With PBEsol, we obtain for rhombohedral Al₂O₃ (aluminium oxide) (R-3c) (corundum structure, (0001)[2-1-10] shear, all other stress components relaxed) a true shear stress (at 18.6% shear strain) of 18.8 GPa, a true shear stress (at 19.2% shear strain) of 18.8 GPa, a true shear stress (at 20.1% shear strain) of 18.4 GPa and a true shear stress (at 21% shear strain) of 17.6 GPa.
Calculations on cubic InP (indium(III) phosphide) (F-43m) (relaxed (111)[11-2] shear, constant hydrostatic P = 4 GPa, stress and strain measured from the pressurized state) with PBEsol yield a true shear stress (at 21% shear strain) of 3.05 GPa, a true shear stress (at 24.5% shear strain) of 3.21 GPa, a true shear stress (at 28% shear strain) of 3.25 GPa and a true shear stress (at 31.5% shear strain) of 3.16 GPa.